Simulation summary

Li4RuH5 (I4/m) | r²SCAN | V/N 7.9 Å³/atom
Ba$_{4}$Mo$_{3}$O$_{10}$ (I4/mmm) | r2SCAN+DMFT at 600 K | proportion of states on the magnetic ions at the poorer edge of the DMFT band gap, defined as 0 if the gap is absent or set by a broad band 0.00 %
AlO$_{6}$Y$_{3}$ (Cmc2$_{1}$) | diffusion Monte Carlo on cohesion (with LDA's fixed nodes) | cohesive energy E$_{coh}$ from diffusion quantum Monte Carlo 7.185 eV/atom
NiTi$_{2}$ (Fd-3m) | r²SCAN (remark: the magnetic order is undecided) | total magnetic moment per atom 0.09 μB/atom
chlorine pentafluoride (Cmc2$_{1}$) | derived from diffusion Monte Carlo on cohesion (with LDA's fixed nodes) and from the RPA on formation and cohesion (on r2SCAN's orbitals) | RPA underbinding in the cohesive energy 0.14 eV/atom
Sr3ZnSb2O9 (P-3m1) | r²SCAN | density 6.18 g/cm³ | E$_{hull}$ (compound itself excluded from the hull) 21 meV per atom | atomisation energy per atom 4.82 eV/atom
rock-salt AlSb (Fm-3m) | r2SCAN+rVV10 | total magnetic moment per atom 0.00 μB/atom
Ag$_{2}$CdO$_{4}$Si (I-4) | r2SCAN+rVV10 | density 6.67 g/cm³ | E$_{hull}$ (compound itself excluded from the hull) 71 meV per atom | atomisation energy per atom 4.48 eV/atom
CePd2Al2 (P4/nmm), (112) surface | r²SCAN | work function 3.73 eV
ordered Mg$_{0.5}$Cd$_{0.5}$Se (112) surface (P-4m2) | r2SCAN+rVV10 | ionization potential 6.29 eV
BN$_{2}$Na$_{3}$ (P2$_{1}$/c) | diffusion Monte Carlo on cohesion (with LDA's fixed nodes, against r2SCAN) | DMC correction to E$_{coh}$ -0.01 eV/atom
orthorhombic FeGaO3 (Pna21) | r²SCAN | bulk elastic modulus 192 GPa; vs experiment: bulk modulus 226 GPa (Pc2_1n)
NaCaCl3 (R-3) | diffusion Monte Carlo on cohesion (with LDA's fixed nodes, against r2SCAN) | DMC correction to E$_{coh}$ 0.01 eV/atom
Co$_{2}$Ga$_{3}$La$_{3}$ (C2/m) | r²SCAN | bulk elastic modulus 66 GPa
Ni3In (Pm-3m) | r²SCAN | total magnetic moment per atom 0.23 μB/atom
Al$_{2}$S$_{4}$V (P-3m1) | HSE | theoretical bandgap 1.88 eV
Al$_{5}$Hf$_{2}$Ni$_{3}$ (Cmc2$_{1}$) | r²SCAN | E$_{form}$ -0.61 eV/atom
H$_{3}$LiMn (Pmmn) | r²SCAN | G-modulus 38 GPa | Young's modulus 96 GPa
CPV$_{2}$ MAX phase (10-11) surface | r²SCAN | E$_{surf}$ 2.10 J m⁻²
TiSe (P-6m2), (20-21) surface | r²SCAN | E$_{surf}$ 1.33 J m⁻²
NiAs-type CrSe (P63/mmc), (21-30) surface | r²SCAN | work function 4.47 eV
Ca$_{2}$H$_{6}$Ru (Fm-3m) | r²SCAN | G-modulus 45 GPa | Young's modulus 108 GPa
MnPd5Zn2 (I4/mmm) | r²SCAN | max. atomic moment 4.27 μB | magnetisation μ$_{0M}$ 0.00 T | magnitude of the spin polarisation of the Fermi-level density of states 0.00 % | E(lowest non-FM order) − E(FM) -23 meV per magnetic atom
Y13Co2 (P-1) | r²SCAN | E$_{form}$ 0.03 eV/atom